Calculated properties

Al(N(CH3)2)(CH3)2 adsorbed on Mo(111) by detailed balance with unit sticking on rev-vdW-DF2 (remark: this method missed its lab check on binding energies) -> common logarithm of the desorption rate coefficient k_des in s⁻¹ at 200 °C -18.0, common logarithm of the desorption rate coefficient k_des in s⁻¹ at 300 °C -11.5, common logarithm of the desorption rate coefficient k_des in s⁻¹ at 400 °C -6.9
AlBr2Cl adsorbed on the Al-terminated Al3Ti(110) surface by detailed balance with unit sticking on optB88-vdW//rev-vdW-DF2 (remark: the same calculation in rev-vdW-DF2 missed its lab check on binding energies) -> common logarithm of the desorption rate coefficient k_des in s⁻¹ at 200 °C -4.9, common logarithm of the desorption rate coefficient k_des in s⁻¹ at 300 °C -1.1, common logarithm of the desorption rate coefficient k_des in s⁻¹ at 400 °C 1.5
C2H4 adsorbed on the Cu(111) surface by detailed balance with unit sticking on r2SCAN+rVV10//rev-vdW-DF2 (remark: the same calculation in rev-vdW-DF2 missed its lab check on binding energies) -> common logarithm of the desorption rate coefficient k_des in s⁻¹ at 200 °C 9.1, common logarithm of the desorption rate coefficient k_des in s⁻¹ at 300 °C 10.2, common logarithm of the desorption rate coefficient k_des in s⁻¹ at 400 °C 10.9
CH3CHCH2 on Si-terminated hexagonal MoSi2(10-11) by detailed balance with unit sticking on optB88-vdW//rev-vdW-DF2 (remark: the same calculation in rev-vdW-DF2 missed its lab check on binding energies) -> common logarithm of the desorption rate coefficient k_des in s⁻¹ at 200 °C 4.0, common logarithm of the desorption rate coefficient k_des in s⁻¹ at 300 °C 6.4, common logarithm of the desorption rate coefficient k_des in s⁻¹ at 400 °C 8.1
Al(iPr-amd)Cl2(ads) on NiAl(110) (Al/Ni surface plane), iPr-amd: N,N'-diisopropylacetamidinate by detailed balance with unit sticking on r2SCAN+rVV10//rev-vdW-DF2 (remark: the same calculation in rev-vdW-DF2 missed its lab check on binding energies) -> common logarithm of the desorption rate coefficient k_des in s⁻¹ at 200 °C 7.7, common logarithm of the desorption rate coefficient k_des in s⁻¹ at 300 °C 9.8, common logarithm of the desorption rate coefficient k_des in s⁻¹ at 400 °C 11.3
CH3CCH adsorbed on the Ru(10-11) surface by detailed balance with unit sticking on optB88-vdW//rev-vdW-DF2 (remark: the same calculation in rev-vdW-DF2 missed its lab check on binding energies) -> common logarithm of the desorption rate coefficient k_des in s⁻¹ at 200 °C -15.7, common logarithm of the desorption rate coefficient k_des in s⁻¹ at 300 °C -10.0, common logarithm of the desorption rate coefficient k_des in s⁻¹ at 400 °C -6.0
AlH(CH3)I adsorbed on Al/Sc-terminated Al3Sc(111) by detailed balance with unit sticking on r2SCAN+rVV10//rev-vdW-DF2 (remark: the same calculation in rev-vdW-DF2 missed its lab check on binding energies; some starts fell apart, so it may be short-lived) -> common logarithm of the desorption rate coefficient k_des in s⁻¹ at 200 °C -4.0, common logarithm of the desorption rate coefficient k_des in s⁻¹ at 300 °C -0.3, common logarithm of the desorption rate coefficient k_des in s⁻¹ at 400 °C 2.2
CH3OH adsorbed on the Ir(111) surface by detailed balance with unit sticking on r2SCAN+rVV10//rev-vdW-DF2 (remark: the same calculation in rev-vdW-DF2 missed its lab check on binding energies) -> common logarithm of the desorption rate coefficient k_des in s⁻¹ at 200 °C 7.5, common logarithm of the desorption rate coefficient k_des in s⁻¹ at 300 °C 9.0, common logarithm of the desorption rate coefficient k_des in s⁻¹ at 400 °C 10.0
CH2CCHC(CH2)OH adsorbed on Sc/Si-terminated ScSi(010) (axes c < a < b) by detailed balance with unit sticking on optB88-vdW//rev-vdW-DF2 (remark: the same calculation in rev-vdW-DF2 missed its lab check on binding energies) -> common logarithm of the desorption rate coefficient k_des in s⁻¹ at 200 °C -14.3, common logarithm of the desorption rate coefficient k_des in s⁻¹ at 300 °C -8.6, common logarithm of the desorption rate coefficient k_des in s⁻¹ at 400 °C -4.6
atomic Cl adsorbed on Si-terminated HfSi(210) (axes b < c < a) by detailed balance with unit sticking on r2SCAN+rVV10//rev-vdW-DF2 (remark: the same calculation in rev-vdW-DF2 missed its lab check on binding energies) -> common logarithm of the desorption rate coefficient k_des in s⁻¹ at 200 °C -29.2, common logarithm of the desorption rate coefficient k_des in s⁻¹ at 300 °C -21.7, common logarithm of the desorption rate coefficient k_des in s⁻¹ at 400 °C -16.4
CH4/γ-TiAl(110) (Al-terminated) by detailed balance with unit sticking on r2SCAN+rVV10//rev-vdW-DF2 (remark: the same calculation in rev-vdW-DF2 missed its lab check on binding energies; the slab's lower magnetic state isn't used) -> common logarithm of the desorption rate coefficient k_des in s⁻¹ at 200 °C 11.5, common logarithm of the desorption rate coefficient k_des in s⁻¹ at 300 °C 11.6, common logarithm of the desorption rate coefficient k_des in s⁻¹ at 400 °C 11.5
cyclo[C(CH2CH3)(SiI3)CHCHCHCH] adsorbed on Si-terminated NiSi2(111) by detailed balance with unit sticking on rev-vdW-DF2 (remark: this method missed its lab check on binding energies) -> common logarithm of the desorption rate coefficient k_des in s⁻¹ at 200 °C 8.9, common logarithm of the desorption rate coefficient k_des in s⁻¹ at 300 °C 10.8, common logarithm of the desorption rate coefficient k_des in s⁻¹ at 400 °C 12.1